{"compound": "rhombohedral BaRh2Ga", "space_group": "R-3m", "method": "PET-OMAD-S (machine-learned potential)", "formation energy from the elements [eV/atom]": -0.40}
{"compound": "BaPbCdO2Cl2", "space_group": "Cm", "method": "DFT-PBEsol", "formation energy from the elements [eV/atom]": -1.74}
{"compound": "orthorhombic Cd2InPN4", "space_group": "Pmn21", "method": "r²SCAN+D4", "formation energy from the elements [eV/atom]": -0.26}
{"compound": "orthorhombic CsAg2Bi", "space_group": "Pmmn", "method": "PET-MAD-S 1.6 (machine-learned potential)", "formation energy from the elements [eV/atom]": -0.18}
{"compound": "trigonal SrCaZn2Sn2", "space_group": "P3m1", "method": "DFT-HSE06", "remark": "doubtful: it relaxed to a cell whose proportions differ from the given one's by over 8%", "formation energy from the elements [eV/atom]": -0.55}
{"compound": "tetragonal YPd2Si2", "space_group": "I4/mmm", "method": "DFT-PBEsol", "formation energy from the elements [eV/atom]": -1.02}
{"compound": "monoclinic TlLiMg3O4", "space_group": "Cm", "method": "SevenNet-0+D3(BJ) (machine-learned potential)", "formation energy from the elements [eV/atom]": -2.16}
{"compound": "NiPdO2", "space_group": "I4122", "method": "DFT-r2SCAN", "formation energy from the elements [eV/atom]": -0.84}
{"compound": "tetragonal LaPtGe2As", "space_group": "I4mm", "method": "DFT-PBEsol", "formation energy from the elements [eV/atom]": -0.77}
{"compound": "rhombohedral CaCoCu2", "space_group": "R3m", "method": "DFT-PBEsol", "formation energy from the elements [eV/atom]": 0.13}
{"compound": "tetragonal TiRu2P2", "space_group": "I4/mmm", "method": "TM", "formation energy from the elements [eV/atom]": -0.71}
{"compound": "orthorhombic CaLaIrCu", "space_group": "Amm2", "method": "BLYP", "formation energy from the elements [eV/atom]": -0.61}
{"compound": "tetragonal BaLaCuS4", "space_group": "I4mm", "method": "RPA@r²SCAN", "formation energy from the elements [eV/atom]": -1.64}
{"compound": "orthorhombic NbHf3C4", "space_group": "Pmmm", "method": "SCAN", "remark": "doubtful: it includes the strain energy of another functional's geometry", "formation energy from the elements [eV/atom]": -1.00}
{"compound": "tetragonal CaNi2P4", "space_group": "I4/mmm", "method": "AM05", "remark": "doubtful: it includes the strain energy of another functional's geometry", "formation energy from the elements [eV/atom]": -0.66}
{"compound": "monoclinic BSCl", "space_group": "P21/m", "method": "RPA@r²SCAN", "formation energy from the elements [eV/atom]": -0.79}
{"compound": "Nb3S5Se", "space_group": "P3m1", "method": "r²SCAN+rVV10", "remark": "doubtful: it includes the strain energy of another functional's geometry", "formation energy from the elements [eV/atom]": -1.23}
{"compound": "hexagonal WSiC2", "space_group": "P63mc", "method": "DFT-PBEsol", "formation energy from the elements [eV/atom]": 0.30}
{"compound": "HfZrPtSe6", "space_group": "P3m1", "method": "optPBE-vdW", "formation energy from the elements [eV/atom]": -1.04}
{"compound": "tetragonal ordered AuBr0.5I0.5", "space_group": "P42cm", "method": "MS-B86bl", "remark": "doubtful: it includes the strain energy of another functional's geometry", "formation energy from the elements [eV/atom]": -0.01}
{"compound": "tetragonal CaIrAl4Si2", "space_group": "P4/mmm", "method": "PET-OMAD-S (machine-learned potential)", "formation energy from the elements [eV/atom]": -0.55}
{"compound": "tetragonal MgAgZn2", "space_group": "P4/mmm", "method": "DFT-HSE06", "formation energy from the elements [eV/atom]": -0.07}
{"compound": "tetragonal Sc2SiO5", "space_group": "I41/amd", "method": "DFT-r2SCAN", "formation energy from the elements [eV/atom]": -3.52}
{"compound": "rhombohedral ZnCd4S2Te3", "space_group": "R3m", "method": "DFT (LDA)", "formation energy from the elements [eV/atom]": -0.47}
{"compound": "rhombohedral CaSc2ZrO6", "space_group": "R-3", "method": "DFT-HSE06", "formation energy from the elements [eV/atom]": -3.52}
{"compound": "hexagonal Ni2SnSb", "space_group": "P-6m2", "method": "TM", "formation energy from the elements [eV/atom]": -0.37}
{"compound": "monoclinic LuScSi2O7", "space_group": "C2", "method": "rSCAN", "remark": "doubtful: it includes the strain energy of another functional's geometry", "formation energy from the elements [eV/atom]": -3.52}
{"compound": "rhombohedral ordered In0.625Al0.375As", "space_group": "R3m", "method": "DFT-PBEsol", "formation energy from the elements [eV/atom]": -0.26}
{"compound": "rhombohedral Li2TiI6", "space_group": "R-3", "method": "rVV10", "formation energy from the elements [eV/atom]": -1.29}
{"compound": "trigonal In4NP2As", "space_group": "P3m1", "method": "DFT-r2SCAN", "formation energy from the elements [eV/atom]": -0.15}
{"compound": "rhombohedral CaHfN2", "space_group": "R-3m", "method": "DFT-r2SCAN", "formation energy from the elements [eV/atom]": -1.05}
{"compound": "tetragonal CsRbPdH4", "space_group": "P-4n2", "method": "MACE-MPA-0 (machine-learned potential)", "formation energy from the elements [eV/atom]": -0.35}